Q: What does PBE give for a (110)-oriented surface of elemental silicon-I (H-capped slab of thickness 7.7 Å) (remark: doubtful: it includes the strain energy of another functional's geometry)?
A: The surface energy γ relative to the bulk crystal and gas-phase H2 is 0.143 J/m².

Q: What does PBEsol+D3(BJ) give for the (10-10) surface of 2H-SiC (space group P63mc) (13.4 Å film, hydrogen-capped) (remark: doubtful: it includes the strain energy of another functional's geometry)?
A: The surface energy γ relative to the bulk crystal and gas-phase H2 is 0.336 J/m².

Task: estimate the WC result for a (111)-oriented surface of α-germanium (H-capped slab of thickness 19.7 Å) (remark: doubtful: it includes the strain energy of another functional's geometry).
Answer: surface energy γ relative to the bulk crystal and gas-phase H2 0.339 J/m²

Q: What does PBE give for the (100) surface of SiGe (space group Pmma) (7.9 Å film, hydrogen-capped)?
A: The surface energy γ relative to the bulk crystal and gas-phase H2 is 0.231 J/m².

Q: What does r2SCAN give for a (10-11)-oriented surface of hexagonal diamond (carbon) (H-capped slab of thickness 16.4 Å) (remark: doubtful: it includes the strain energy of another functional's geometry)?
A: The surface energy γ relative to the bulk crystal and gas-phase H2 is -0.955 J/m².